Relaxed structures from a DFT study of Ni on In's site at the P core of the perfect 60° dislocation in InP (F-43m)

They can include metastable forms and reference structures, such as a clean host or a free molecule. Learned potentials proposed many of the starting structures, and made any amorphous part.

The defect in the dipole's cell (In287NiP288, charge +1), relaxed in r2SCAN:
576
Lattice="19.6787 -20.5315 -0.9592 23.5939 20.5315 0.4259 0 0 16.707" pbc="T T T"
P 25.759 -0.467 -0.325
P 23.93 -3.844 -0.053
In 19.074 -2.978 -0.063
P 16.741 -3.891 0.004
Ni 12 -3.168 -0.02
In 26.342 -2.986 -0.045
P 21.714 -7.255 0.115
P 29.09 -7.186 0.147
In 24.118 -6.405 0.094
P 31.576 -3.566 0.101
P 21.512 -17.531 0.212
In 23.963 -16.646 0.215
P 24.133 -14.083 0.228
In 26.575 -13.247 0.249
P 19.381 -10.686 0.248
P 26.64 -10.663 0.2
In 21.778 -9.815 0.196
In 29.075 -9.798 0.232
In 16.924 -6.43 0.181
In 31.518 -6.222 0.202
In 16.808 -16.686 0.268
P 16.952 -14.133 0.328
In 19.344 -13.242 0.258
In 14.641 -9.89 0.377
P 14.591 -7.373 0.378
In 34.207 -2.89 0.414
P 12.252 -10.717 0.535
In 9.904 -6.383 0.649
P 42.147 -0.467 0.585
In 37.476 0.436 0.618
P 35.003 -0.413 0.697
P 7.498 -7.231 0.755
P 10.076 -3.828 0.788
P 38.001 2.957 0.769
In 5.373 -2.926 0.914
In 33.447 4.067 0.943
In 35.857 7.3 0.887
P 33.44 6.573 1.003
P 6.129 -0.439 1.11
In 1.322 0.467 1.113
P 31.088 3.186 1.074
In 31.064 10.764 1.103
In 8.67 0.404 1.201
P 9.22 2.923 1.211
In 28.678 7.389 1.179
P 28.662 9.921 1.206
P 11.773 6.274 1.286
P 26.328 6.443 1.31
In 14.194 7.216 1.344
P 14.209 9.827 1.271
P 21.486 9.812 1.349
In 16.648 10.674 1.336
In 23.885 10.694 1.31
P 16.729 13.257 1.334
P 23.956 13.252 1.346
In 26.35 14.156 1.295
In 11.79 3.651 1.352
In 26.453 3.895 1.366
P 19.11 6.385 1.398
In 21.516 7.25 1.38
In 19.177 14.093 1.371
P 19.409 16.656 1.436
P 26.559 16.71 1.386
In 21.869 17.545 1.438
P 16.844 2.95 1.479
P 24.112 2.969 1.483
In 19.259 3.821 1.492
P 14.855 -0.535 1.572
P 29.316 -0.417 1.73
In 17.234 0.402 1.655
In 24.531 0.436 1.732
P 22.167 -0.457 1.753
P 12.927 -3.933 1.921
In 15.305 -3.064 1.936
P 20.28 -3.85 2.045
In 22.663 -2.985 2.014
In 31.419 0.861 2.028
P 27.676 -3.801 2.08
In 30.119 -2.892 2.128
P 25.374 -7.243 2.196
In 20.492 -6.402 2.197
In 27.796 -6.379 2.219
P 17.938 -17.574 2.347
In 20.353 -16.659 2.307
P 20.523 -14.101 2.342
In 22.938 -13.229 2.319
P 22.992 -10.665 2.288
P 30.278 -10.718 2.334
In 18.193 -9.823 2.339
In 25.412 -9.817 2.284
P 18.117 -7.277 2.275
P 32.733 -7.16 2.314
In 15.808 -13.249 2.429
In 13.324 -6.425 2.38
P 15.82 -10.714 2.458
In 35.207 -6.387 2.46
P 35.398 -3.809 2.51
In 11.041 -9.882 2.617
In 37.918 -2.992 2.571
P 10.998 -7.373 2.69
P 38.573 -0.485 2.7
In 41.027 0.428 2.682
In 34.047 0.683 2.825
In 6.298 -6.431 2.857
In 8.792 -3.13 2.884
In 36.947 3.921 2.871
P 6.402 -3.893 2.975
P 34.555 3.165 3.009
P 37.012 6.447 2.961
In 32.257 7.387 3.102
P 2.494 -0.428 3.178
In 4.973 0.461 3.206
In 29.914 4.056 3.173
P 32.218 9.9 3.173
P 9.559 -0.699 3.325
P 5.485 2.997 3.253
In 7.987 3.803 3.307
P 8.104 6.385 3.299
P 29.868 6.565 3.252
In 13.007 10.749 3.345
In 27.454 10.734 3.303
P 15.454 6.38 3.45
In 10.564 7.199 3.365
In 25.115 7.284 3.4
P 17.865 9.816 3.43
P 25.076 9.835 3.389
In 20.287 10.67 3.439
P 27.495 13.273 3.365
In 22.787 14.115 3.443
P 13.137 2.866 3.455
P 27.644 3.016 3.46
In 15.561 3.798 3.541
P 22.735 6.396 3.469
In 17.879 7.242 3.479
P 20.37 13.235 3.456
P 23.025 16.672 3.517
In 25.448 17.593 3.49
In 13.58 0.302 3.6
P 20.508 2.964 3.599
In 22.89 3.84 3.557
P 18.509 -0.45 3.783
In 20.895 0.418 3.795
In 28.074 0.504 3.78
P 25.756 -0.467 3.855
P 16.571 -3.876 4.086
P 23.928 -3.844 4.124
In 18.946 -2.984 4.052
In 26.341 -2.986 4.133
P 21.712 -7.253 4.293
P 29.092 -7.19 4.325
In 16.874 -6.409 4.334
In 24.117 -6.405 4.271
P 31.576 -3.568 4.278
In 12.066 -3.2 4.289
P 21.522 -17.535 4.387
In 16.807 -16.688 4.443
In 23.976 -16.663 4.387
P 24.14 -14.095 4.405
In 26.584 -13.264 4.428
In 19.343 -13.239 4.433
P 19.381 -10.684 4.424
P 26.645 -10.676 4.38
In 21.777 -9.813 4.372
In 29.078 -9.803 4.412
In 31.519 -6.224 4.379
P 11.457 -0.73 4.447
P 16.954 -14.137 4.505
In 14.604 -9.823 4.519
P 14.51 -7.285 4.475
In 34.206 -2.891 4.59
P 12.232 -10.694 4.69
In 9.814 -6.603 4.804
P 42.17 -0.466 4.758
In 37.471 0.436 4.791
P 7.404 -7.328 4.934
P 9.801 -4.114 4.944
P 34.999 -0.414 4.872
P 38 2.956 4.945
In 5.386 -2.932 5.096
In 33.447 4.073 5.118
In 35.854 7.318 5.056
P 31.089 3.188 5.248
P 33.439 6.58 5.173
P 6.076 -0.444 5.318
In 1.359 0.46 5.277
In 31.013 10.688 5.28
In 8.592 0.414 5.387
P 9.224 2.92 5.406
In 28.656 7.354 5.355
P 14.212 9.834 5.45
P 28.616 9.878 5.382
In 11.799 3.638 5.518
In 26.44 3.877 5.542
P 11.777 6.272 5.467
P 26.307 6.422 5.486
In 14.194 7.223 5.522
P 21.492 9.817 5.525
In 16.65 10.679 5.514
In 23.892 10.696 5.485
P 16.732 13.261 5.512
P 23.963 13.253 5.521
In 19.18 14.097 5.549
In 26.358 14.156 5.47
P 19.119 6.397 5.575
In 21.524 7.256 5.556
P 19.416 16.659 5.614
P 26.569 16.706 5.563
In 21.878 17.547 5.616
P 16.859 2.968 5.656
P 24.098 2.958 5.659
In 19.268 3.834 5.671
P 14.933 -0.527 5.752
P 22.135 -0.459 5.923
P 29.32 -0.417 5.904
In 17.276 0.422 5.855
In 24.507 0.424 5.904
P 20.218 -3.844 6.165
In 15.471 -3.022 6.225
In 22.615 -2.991 6.162
In 31.421 0.864 6.206
P 27.678 -3.803 6.254
In 30.12 -2.893 6.305
P 18.085 -7.264 6.425
P 25.374 -7.242 6.37
In 20.466 -6.394 6.359
In 27.797 -6.38 6.395
P 17.935 -17.573 6.522
In 20.351 -16.658 6.475
P 20.522 -14.101 6.514
In 22.935 -13.228 6.486
P 22.991 -10.664 6.461
P 30.279 -10.727 6.516
In 18.177 -9.815 6.503
In 25.411 -9.815 6.455
P 32.732 -7.161 6.493
P 13.181 -3.987 6.47
In 15.8 -13.232 6.589
P 15.797 -10.691 6.594
In 13.356 -6.5 6.61
In 35.206 -6.387 6.638
P 35.396 -3.808 6.686
In 37.916 -2.992 6.745
In 11.043 -9.905 6.804
In 41.021 0.429 6.843
P 11.005 -7.397 6.873
P 38.568 -0.484 6.871
In 6.289 -6.44 7.044
In 34.05 0.684 7.002
In 36.947 3.926 7.043
In 8.796 -3.166 7.078
P 37.008 6.453 7.128
P 6.394 -3.902 7.17
P 34.555 3.167 7.182
In 29.911 4.048 7.35
In 32.255 7.375 7.28
P 32.215 9.887 7.35
P 2.483 -0.429 7.373
In 4.96 0.456 7.413
P 5.483 2.991 7.439
P 29.864 6.556 7.428
P 9.552 -0.727 7.524
In 7.989 3.785 7.495
P 8.107 6.371 7.487
In 10.569 7.186 7.546
In 13.006 10.747 7.525
In 27.446 10.727 7.485
P 27.485 13.266 7.548
P 13.14 2.851 7.627
P 27.641 3.01 7.635
P 15.453 6.377 7.626
P 22.732 6.395 7.649
In 25.112 7.281 7.579
P 17.866 9.815 7.607
P 25.068 9.831 7.569
In 20.288 10.669 7.614
P 20.372 13.235 7.633
In 22.791 14.114 7.619
In 13.577 0.282 7.728
In 15.558 3.795 7.714
In 22.891 3.841 7.737
In 17.878 7.24 7.655
P 23.032 16.67 7.695
In 25.457 17.588 7.67
P 20.508 2.969 7.78
P 18.519 -0.451 7.99
P 25.751 -0.47 8.023
In 20.9 0.427 7.988
In 28.07 0.498 7.952
P 16.687 -3.878 8.335
P 23.91 -3.845 8.274
In 19.034 -2.977 8.261
In 26.327 -2.99 8.297
In 24.105 -6.405 8.438
In 21.768 -9.812 8.541
P 21.698 -7.251 8.453
P 29.092 -7.19 8.501
In 16.9 -6.42 8.524
P 31.576 -3.568 8.455
P 21.51 -17.532 8.558
In 16.803 -16.677 8.615
In 23.96 -16.644 8.554
P 24.132 -14.081 8.576
In 19.337 -13.238 8.603
In 26.575 -13.247 8.594
P 19.37 -10.681 8.588
P 26.642 -10.664 8.552
In 29.078 -9.802 8.587
In 31.519 -6.224 8.557
In 12.075 -3.151 8.638
P 11.455 -0.689 8.641
P 16.942 -14.121 8.673
In 14.627 -9.879 8.708
P 14.556 -7.353 8.676
In 34.207 -2.889 8.767
P 12.241 -10.717 8.872
P 42.134 -0.468 8.928
In 9.826 -6.623 8.989
P 35.003 -0.411 9.049
In 37.477 0.441 8.968
P 7.412 -7.335 9.113
P 9.814 -4.131 9.141
P 37.997 2.964 9.121
In 35.854 7.299 9.235
In 5.386 -2.939 9.289
In 33.446 4.063 9.294
In 1.303 0.469 9.437
P 31.088 3.179 9.423
P 33.438 6.568 9.351
P 6.088 -0.455 9.525
In 28.658 7.351 9.531
In 31.015 10.679 9.456
In 8.647 0.36 9.631
P 9.222 2.883 9.607
P 11.776 6.241 9.649
P 14.209 9.824 9.628
P 28.617 9.875 9.561
In 11.795 3.594 9.693
In 26.445 3.878 9.719
P 26.309 6.422 9.664
In 14.188 7.21 9.699
In 21.516 7.249 9.735
P 21.485 9.811 9.703
In 16.646 10.673 9.69
In 23.884 10.691 9.664
P 23.956 13.249 9.701
P 16.728 13.256 9.688
In 19.176 14.092 9.724
In 26.351 14.149 9.651
P 26.569 16.699 9.75
P 16.844 2.949 9.835
P 24.103 2.96 9.837
P 19.11 6.386 9.753
P 19.407 16.655 9.788
In 21.867 17.542 9.786
In 19.257 3.821 9.851
P 14.861 -0.546 9.986
In 17.233 0.397 10.045
P 22.16 -0.461 10.098
P 29.315 -0.42 10.079
In 24.525 0.429 10.081
In 22.661 -2.991 10.348
P 20.278 -3.849 10.365
P 27.669 -3.802 10.423
In 15.518 -3.018 10.43
In 31.421 0.855 10.377
P 25.367 -7.239 10.54
In 20.485 -6.401 10.541
In 30.114 -2.895 10.477
P 22.984 -10.66 10.633
In 25.405 -9.812 10.629
P 18.108 -7.28 10.609
In 27.791 -6.379 10.567
P 17.932 -17.571 10.693
In 20.348 -16.658 10.651
P 20.518 -14.099 10.687
In 22.931 -13.225 10.663
P 30.277 -10.729 10.69
In 18.186 -9.828 10.684
P 32.731 -7.165 10.669
P 13.258 -4.057 10.693
In 15.802 -13.238 10.777
P 15.803 -10.7 10.801
In 13.382 -6.572 10.789
In 35.204 -6.39 10.814
P 35.395 -3.811 10.863
In 37.914 -2.993 10.922
In 11.049 -9.928 10.984
P 38.568 -0.485 11.05
In 41.02 0.431 11.027
P 11.014 -7.422 11.056
In 6.296 -6.452 11.224
In 34.049 0.684 11.18
In 36.945 3.926 11.225
In 8.831 -3.223 11.304
P 37.006 6.454 11.315
P 6.414 -3.914 11.354
P 34.553 3.167 11.364
P 2.411 -0.425 11.528
In 4.849 0.487 11.527
In 29.915 4.043 11.527
In 32.257 7.365 11.458
P 32.216 9.876 11.525
P 5.458 3.004 11.602
P 29.865 6.551 11.604
In 7.961 3.82 11.651
P 8.094 6.395 11.65
In 10.563 7.182 11.714
P 25.068 9.83 11.746
In 13.004 10.742 11.701
In 27.446 10.724 11.663
P 27.489 13.263 11.727
P 13.112 2.807 11.837
P 27.643 3.009 11.812
P 15.44 6.355 11.805
P 22.732 6.396 11.826
In 17.868 7.227 11.832
In 25.112 7.28 11.756
P 17.857 9.803 11.784
In 20.28 10.662 11.792
P 20.363 13.228 11.81
In 22.78 14.109 11.796
In 25.431 17.584 11.838
P 9.619 -0.81 11.884
In 15.548 3.77 11.898
In 22.893 3.843 11.913
P 23.012 16.666 11.87
P 20.511 2.968 11.957
P 18.55 -0.457 12.149
In 13.677 0.285 12.088
In 28.075 0.499 12.131
P 25.756 -0.47 12.204
In 20.924 0.428 12.154
In 19.077 -2.976 12.447
P 16.745 -3.899 12.505
P 23.928 -3.845 12.467
In 26.341 -2.989 12.48
P 21.71 -7.254 12.638
In 24.115 -6.405 12.619
P 31.573 -3.567 12.629
P 21.507 -17.529 12.738
In 23.957 -16.648 12.735
P 26.637 -10.662 12.727
In 21.774 -9.814 12.721
P 29.087 -7.187 12.675
In 16.915 -6.44 12.703
In 31.516 -6.223 12.731
In 16.806 -16.687 12.794
P 24.129 -14.083 12.754
In 19.342 -13.242 12.783
In 26.571 -13.245 12.773
P 19.378 -10.686 12.771
In 29.074 -9.799 12.759
P 16.95 -14.134 12.852
In 14.624 -9.856 12.908
P 14.557 -7.325 12.901
In 12.2 -3.465 12.906
In 34.205 -2.891 12.943
P 11.552 -0.968 13.001
P 12.24 -10.698 13.071
P 42.142 -0.466 13.113
In 37.474 0.436 13.146
In 9.834 -6.691 13.19
P 35 -0.414 13.227
P 7.409 -7.358 13.292
P 9.837 -4.205 13.349
P 37.999 2.957 13.297
In 5.364 -2.945 13.445
In 35.856 7.315 13.423
In 33.448 4.072 13.477
P 33.44 6.579 13.536
P 5.924 -0.423 13.632
In 1.317 0.471 13.639
P 31.09 3.19 13.607
In 31.014 10.66 13.632
In 8.36 0.429 13.694
P 9.157 2.896 13.746
In 28.657 7.345 13.707
P 28.614 9.867 13.738
P 11.759 6.236 13.825
P 26.308 6.42 13.84
P 14.204 9.813 13.804
In 23.886 10.692 13.842
In 26.348 14.151 13.824
In 11.746 3.595 13.879
In 26.445 3.876 13.896
P 19.112 6.391 13.93
In 14.179 7.196 13.878
In 21.519 7.253 13.912
P 21.486 9.813 13.88
In 16.642 10.665 13.868
P 23.954 13.249 13.877
P 16.725 13.25 13.865
In 19.173 14.089 13.902
P 26.55 16.703 13.917
P 16.855 2.951 14.013
P 24.103 2.959 14.013
In 19.265 3.832 14.027
P 19.405 16.653 13.966
In 21.863 17.545 13.967
P 14.999 -0.555 14.176
In 17.334 0.416 14.219
P 22.159 -0.461 14.279
P 29.32 -0.416 14.259
In 24.525 0.428 14.259
In 22.667 -2.989 14.536
P 20.285 -3.85 14.564
P 27.676 -3.8 14.607
In 15.568 -3.062 14.582
In 31.422 0.865 14.561
P 25.372 -7.238 14.723
In 20.493 -6.403 14.723
In 27.795 -6.377 14.746
In 30.119 -2.891 14.657
In 20.349 -16.657 14.835
In 22.934 -13.226 14.845
P 22.988 -10.662 14.814
In 25.408 -9.812 14.809
P 18.118 -7.282 14.796
P 32.73 -7.162 14.844
P 17.934 -17.573 14.876
P 20.52 -14.1 14.869
P 30.274 -10.72 14.863
In 18.194 -9.829 14.867
In 15.809 -13.25 14.952
P 15.817 -10.715 14.975
In 13.41 -6.497 15.039
In 35.204 -6.389 14.99
P 35.394 -3.81 15.039
P 13.319 -3.979 15.096
In 37.914 -2.993 15.1
In 11.059 -9.881 15.188
P 38.568 -0.486 15.228
In 41.02 0.43 15.209
P 11.044 -7.369 15.28
In 6.277 -6.476 15.395
In 8.754 -3.234 15.446
P 11.442 -1.287 15.442
In 34.049 0.683 15.357
In 36.949 3.921 15.4
P 6.357 -3.944 15.519
P 34.556 3.164 15.54
P 37.013 6.447 15.49
In 32.263 7.389 15.642
P 9.356 -0.732 15.718
P 2.449 -0.424 15.727
In 29.915 4.059 15.708
P 32.231 9.904 15.71
In 4.906 0.485 15.774
P 5.463 3.009 15.788
In 7.963 3.817 15.831
P 8.093 6.395 15.83
P 29.872 6.568 15.785
In 27.445 10.717 15.841
In 10.556 7.196 15.888
In 25.114 7.279 15.934
P 25.068 9.828 15.924
In 13.004 10.746 15.874
P 27.474 13.253 15.901
P 13.075 2.766 16.001
P 27.646 3.017 15.991
P 15.43 6.331 15.98
P 22.734 6.396 16.002
In 17.859 7.215 16.009
P 17.854 9.795 15.961
In 20.277 10.659 15.969
P 20.363 13.226 15.987
In 22.78 14.11 15.973
P 23.015 16.668 16.047
In 25.435 17.59 16.019
In 13.556 0.203 16.135
P 20.515 2.969 16.132
In 15.526 3.736 16.071
In 22.897 3.844 16.09
P 18.559 -0.457 16.347
In 20.93 0.431 16.342
In 28.077 0.505 16.309
